We ran RPBE//PBE0-D3(BJ) on the gas-phase reaction CH3CH2CH2CH3 → CH3CH2CH2 + CH3 (remark: not checked against measurements) and found that its reaction enthalpy at 298 K is 333.0 kJ mol⁻¹.

We ran DD-r2SCAN on a defect pair of a scandium substitutional on gallium and a gallium-site vacancy in hexagonal gallium nitride (spin magnetic moments of 1 and 0 μB in charge states -2 and -3, respectively) and found that its generalized coordinate change ΔQ, charge states -2/-3 is 1.67 amu^½ Å and its largest atomic displacement between the -2 and -3 charge states is 0.10 Å.

We ran harmonic transition-state theory on optB88-vdW//rev-vdW-DF2 on the reaction Al(N(CH3)3)* → Al* + N(CH3)3* on Rh(111) precovered with 9.9 AlCl per nm² (1.01 nm² of surface per periodic cell) (remark: the same calculation in rev-vdW-DF2 missed its lab check on clean surfaces' barriers; the layer rearranges into a higher form than its reference, and a lower one may exist; the saddle has no imaginary mode on a rigid slab; the surface itself rearranges; may be too fast, as any rise to the separated fragments isn't counted) and found that its 300 °C reverse rate constant per site at unit coverages, log10(k/s⁻¹) is 3.4.

We ran a collision-limit estimate on r2SCAN-D4//PBE0-D3(BJ) with Lindemann falloff on the gas-phase reaction PtCl2(CO)2 → PtCl2(CO) + CO (remark: not checked against measurements) and found that its common logarithm of an upper bound to k in s⁻¹ at 300 °C, N2 bath gas at 100 Pa is -0.8.

When the vapor-phase conversion of GeCl4 and Si2H6 into GeHCl3 and SiH3SiH2Cl by exchange of ligands is calculated with ωB97X-D3(BJ), the entropy of activation at 298 K and 1 bar (singlet pathway, from separated reactants) is -141.0 J/(mol K) and the change in zero-point energy on going from the free reactants to the singlet transition state is 3.3 kJ mol⁻¹.

When ZrO2 (polar orthorhombic, No. 29) doped with Y and Ta on 6.25% and 6.25% of the cation sites respectively ((001)-oriented film at +2% biaxial strain, single Zr28Y2Ta2O64 special quasirandom structure) is calculated with r2SCAN+rVV10, the effective coordination number around O is 3.3 and the mean bond length of oxygen atoms is 2.151 Å.

When the gas-phase reaction LaCp2(CF3) → LaCp2 + CF3 is calculated with a collision-limit estimate on CCSD(T)//PBE0-D3(BJ) (remark: not checked against measurements; a large T1 diagnostic), the log10(k∞,max/s⁻¹) at 200 °C is -20.4, the log10(k∞,max/s⁻¹) at 300 °C is -13.7 and the log10(k∞,max/s⁻¹) at 400 °C is -9.0.

We ran optB88-vdW//rev-vdW-DF2 on surface-bound SiFN(CH3)2 on IrSi (011) in the b < a < c axis setting, Si-terminated (remark: the same calculation in rev-vdW-DF2 missed its lab check) and found that its E_f vs. CH4(g), NH3(g), SiH4(g), HF(g) and H2(g) is -2.16 eV.

When the Ti-Ti pair (Ti on Ru's site) in Ru [P63/mmc] (96-site supercell, 4.19 Å apart, on lattice sites 4.27 Å apart, sharing 3 host neighbours) is calculated with PBEsol on rescaled r2SCAN geometries (remark: the same calculation in r2SCAN missed its lab check on indium's pairs in Cu and Ag), the Eb (positive if bound) is -0.182 eV.

We ran PBEsol on r2SCAN geometries on an aluminum substitutional on zirconium in zirconium nitride [#225] (remark: not checked against measurements) and found that its Al impurity formation energy, referenced to bulk Al and bulk Zr is 2.49 eV.

We ran transition-state theory on rev-vdW-DF2//r2SCAN+rVV10 on the reaction AsH2C(CH3)3(g) → AsHC(CH3)3* + H* (dissociative adsorption) at the two atoms of one dimer (bare Ge and bare Ge) on clean Ge(001)-(2×1) (cell cross-section 2.56 nm² parallel to the surface) (remark: r2SCAN+rVV10 missed its lab check on barriers) and found that its log k (base 10, s⁻¹) referenced to the adsorbed state, T = 300 °C is 7.1, its log k (base 10, s⁻¹) referenced to the adsorbed state, T = 400 °C is 7.9 and its log k (base 10, s⁻¹) referenced to the adsorbed state, T = 500 °C is 8.5.

We ran CCSD(T)//ωB97X-D3(BJ) on dissociative electron capture by gaseous Os(OH)4 to form the Os(OH)3⁻ anion and neutral OH (remark: not checked against measurements; a ground state's spin is unsure) and found that its 0 K thermochemical limit for the reaction is 1.80 eV.